[r2SCAN and HSE06] B4 Cu1 Li6 O10 in P-1: strongest infrared line = 1369 cm-1, strongest infrared line's intensity = 3527 km/mol, total infrared intensity = 13683 km/mol, highest polar longitudinal frequency = 1559 cm-1
[DFT (r2SCAN)] Mn2 S4 V1 in P-1, evaluated at temperature T = 600 K: frequency below which heat is carried (50%) = 60 cm-1, frequency below which heat is carried (90%) = 148 cm-1
[r2SCAN + SOC] monoclinic ZnAs2 (remark: The undoped crystal's own electrons and holes change the coefficient by 10 μV/K or more up to 10¹⁸ per cm³ at 600 K and up to 10¹⁹ at 900 K, and the second set's often at heavier doping and lower temperature too. Those values hang on the gap, and on giving electrons and holes the same relaxation time. r2SCAN usually makes a gap too narrow. HSE06 gives these bands a gap of 0.91 eV): undoped Seebeck coefficient with scattering by density of states (300 K) = -788 μV/K, undoped Seebeck coefficient with scattering by density of states (600 K) = -393 μV/K, undoped Seebeck coefficient with scattering by density of states (900 K) = -248 μV/K
[DFT (r2SCAN)] CaYS2 in R-3m: resistivity at 300 K (a) = 20 μΩ cm, resistivity at 300 K (c) = 28 μΩ cm